Q: What does DFT-PBEsol give for the anatase polymorph of TiO2 with 2 O-site vacancies and substitution of 4 Ti by Al per 12 formula units (stress-free P1 structure, one SQS configuration, indexed on the ideal anatase cell with a ≤ b) (remark: not checked against measurements; an anion lies between two sites, so this means little; includes local shifts around the defects)?
A: The mean Ti polar displacement along the a axis is 0.001 Å, the mean Ti polar displacement ⟨ub⟩ is 0.142 Å, the mean Ti polar displacement ⟨uc⟩ is 0.104 Å and the ionic polarization calculated from formal charges is 23.8 μC cm⁻².

Q: What does DFT-PBEsol give for rutile-phase TiO2 containing 2 Al in place of Ti and 1 vacant O site per 8 formula units (lowest-energy configuration found, (110) film under +2% biaxial strain, space group Cm, ideal rutile axes with a ≤ b) (remark: not checked against measurements; undoped rutile TiO2 comes out much too soft; includes local shifts around the defects)?
A: The mean Ti polar displacement along the a axis is 0.025 Å, the mean Ti polar displacement ⟨ub⟩ is 0.025 Å and the mean Ti polar displacement ⟨uc⟩ is 0.111 Å.